Computed values

[BEEF-vdW] Pd5CdSb (P4/mmm): electronic density of states near the Fermi level (within about 0.2 eV) = 0.342 states/eV per atom
[HSE06 hybrid DFT] NiAu₄Cu₃ (No. 47): electronic density of states near the Fermi level (within about 0.2 eV) = 0.279 states/eV per atom
[r2SCAN+rVV10] ZrTiSe₃Te (No. 8), under 1.5 GPa (remark: doubtful: the average over energy may be far from the value at the Fermi level itself, and can even change the other way): electronic density of states near the Fermi level (within about 0.2 eV) = 0.175 states/eV per atom
[r2SCAN meta-GGA] D019 Ti₃In, under biaxial strain of +1% in the (0001) plane: electronic density of states near the Fermi level (within about 0.2 eV) = 0.866 states/eV per atom, E(ε) − E(0) = 2.050 meV/atom, average in-plane stress (σ_xx + σ_yy)/2 (tensile > 0) = 2.243 GPa